DFT results

Q: What does HSE give for Be on Hf's site in monoclinic HfO2 [P21/c] (net spin 0 μB at charge 0 and 1 μB at charge -1, in a metastable form at charge -1) (remark: it has rearranged away from the named sites; the same atoms are lower as another defect; one charge is never the lowest (negative U); the carrier changes its orbital on the way; one vibration describes it poorly; the host also self-traps holes; such barriers missed their lab check, and real ones can be far lower)?
A: The classical hole-capture energy barrier from the crossing of the configuration-coordinate curves, initial charge -1 is 0.56 eV.

Task: estimate the HISS result for a vacancy of O in alpha-quartz SiO2 [P3221] (net spin 1 μB at charge +1 and 0 μB at charge 0, in a metastable form at charge 0) (remark: one charge is never the lowest (negative U); such barriers missed their lab check, and real ones can be far lower).
Answer: classical barrier for electron capture at charge state +1 (configuration-coordinate diagram) 0.44 eV and Marcus barrier for electron capture in charge state +1 0.36 eV

Q: What does r²SCAN give for an Ag_{Ti} center in rutile titanium dioxide (M_tot = 0 μ_B at q = -1, M_tot = 1 μ_B at q = -2, metastable state at q = -2) (remark: the spin is unsure; a lower electronic state was found; depends on the cell's size; such barriers missed their lab check, and real ones can be far lower)?
A: The classical barrier for electron capture at charge state -1 (configuration-coordinate diagram) is 0.12 eV and the Marcus barrier for electron capture in charge state -1 is 0.16 eV.

Task: estimate the r²SCAN result for a Re_{Si} center in β-silicon nitride (M_tot = 1 μ_B at q = -4, M_tot = 2 μ_B at q = -5, metastable state at q = -5) (remark: one charge is never the lowest (negative U); an unsure charge correction; one charge would lose its carrier to a band; such barriers missed their lab check, and real ones can be far lower).
Answer: classical barrier for electron capture at charge state -4 (configuration-coordinate diagram) 0.36 eV and Marcus barrier for electron capture in charge state -4 0.35 eV

Q: What does HISS give for a Pd_{Al} center in sapphire (alumina) (net spin moment: 0 μB for charge +1, 1 μB for charge 0) (remark: the carrier changes its orbital on the way; such barriers missed their lab check, and real ones can be far lower)?
A: The classical hole-capture energy barrier from the crossing of the configuration-coordinate curves, initial charge 0 is 0.75 eV and the hole capture barrier from Marcus theory (initial charge state 0) is 0.56 eV.

Q: What does r²SCAN give for Au on Ga's site in wurtzite GaN [P63mc] (net spin 3 μB at charge +1 and 2 μB at charge 0) (remark: from an extrapolated curve; such barriers missed their lab check, and real ones can be far lower)?
A: The classical barrier for electron capture at charge state +1 (configuration-coordinate diagram) is 1.67 eV and the classical hole-capture energy barrier from the crossing of the configuration-coordinate curves, initial charge 0 is 0.00 eV.

Task: estimate the r²SCAN result for a W_{Hf} center in ordered Hf0.5Zr0.5O2 [#7] (net spin moment: 2 μB for charge -2, 1 μB for charge -3) (remark: one charge is never the lowest (negative U); such barriers missed their lab check, and real ones can be far lower).
Answer: classical barrier for electron capture at charge state -2 (configuration-coordinate diagram) 0.22 eV

Q: What does HSE give for V_{Ga}–H_{i} in InGaZnO4 (IGZO) [#10] (ordered cation arrangement, net magnetization 1 μB (q = -1), 0 μB (q = -2)) (remark: one charge is never the lowest (negative U); the carrier changes its orbital on the way; such barriers missed their lab check, and real ones can be far lower)?
A: The classical barrier for electron capture at charge state -1 (configuration-coordinate diagram) is 0.06 eV, the Marcus barrier for electron capture in charge state -1 is 0.16 eV and the hole capture barrier from Marcus theory (initial charge state -2) is 0.03 eV.

Q: What does r²SCAN give for a N_{i} center in β-gallium oxide [#12] (M_tot = 1 μ_B at q = 0, M_tot = 0 μ_B at q = -1, metastable state at q = -1) (remark: a lower electronic state was found; the host also self-traps holes; such barriers missed their lab check, and real ones can be far lower)?
A: The classical hole-capture energy barrier from the crossing of the configuration-coordinate curves, initial charge -1 is 0.73 eV and the hole capture barrier from Marcus theory (initial charge state -1) is 0.56 eV.

Task: estimate the DD-r2SCAN result for a Ta_{i} center in diamond cubic silicon (net spin moment: 3 μB for charge +2, 2 μB for charge +1) (remark: the spin is unsure; from an extrapolated curve; such barriers missed their lab check, and real ones can be far lower).
Answer: classical barrier for electron capture at charge state +2 (configuration-coordinate diagram) 1.79 eV

Task: estimate the HSE result for substitutional vanadium on the silicon site in 4H-silicon carbide (at a cubic (k) Si lattice site, total spin moment 0 μB in the +1 charge state and 1 μB in the 0 charge state) (remark: from an extrapolated curve; such barriers missed their lab check, and real ones can be far lower).
Answer: classical barrier for electron capture at charge state +1 (configuration-coordinate diagram) 2.11 eV

Q: What does DD-r2SCAN give for a vacancy of O in Si2N2O [Cmc21] (net spin 1 μB at charge +1 and 0 μB at charge 0) (remark: one charge is never the lowest (negative U); from an extrapolated curve; such barriers missed their lab check, and real ones can be far lower)?
A: The classical barrier for electron capture at charge state +1 (configuration-coordinate diagram) is 2.46 eV and the classical hole-capture energy barrier from the crossing of the configuration-coordinate curves, initial charge 0 is 0.05 eV.

Q: What does r²SCAN give for a Ge_{Al} center in 2H-aluminum nitride (net spin moment: 0 μB for charge +1, 1 μB for charge 0) (remark: one charge is never the lowest (negative U); from an extrapolated curve; such barriers missed their lab check, and real ones can be far lower)?
A: The classical barrier for electron capture at charge state +1 (configuration-coordinate diagram) is 0.16 eV, the Marcus barrier for electron capture in charge state +1 is 0.18 eV and the hole capture barrier from Marcus theory (initial charge state 0) is 1.96 eV.

Task: estimate the DD-r2SCAN result for a Si_{i} center in zinc-blende Si0.5Ge0.5 [#216] (ordered alloy, total magnetic moment 0 μB for q = +2 and 1 μB for q = +1) (remark: it has rearranged away from the named sites; one charge is never the lowest (negative U); one vibration describes it poorly; such barriers missed their lab check, and real ones can be far lower).
Answer: classical hole-capture energy barrier from the crossing of the configuration-coordinate curves, initial charge +1 0.02 eV

Task: estimate the DD-r2SCAN result for a Re_{Zr} center in m-zirconia (net spin moment: 3 μB for charge 0, 2 μB for charge -1) (remark: from an extrapolated curve; such barriers missed their lab check, and real ones can be far lower).
Answer: classical barrier for electron capture at charge state 0 (configuration-coordinate diagram) 0.01 eV

Task: estimate the HSE result for Y on La's site in hexagonal La2O3 [P-3m1] (net spin 0 μB at charge 0 and 1 μB at charge -1) (remark: from an extrapolated curve; such barriers missed their lab check, and real ones can be far lower).
Answer: classical barrier for electron capture at charge state 0 (configuration-coordinate diagram) 0.15 eV and Marcus barrier for electron capture in charge state 0 0.17 eV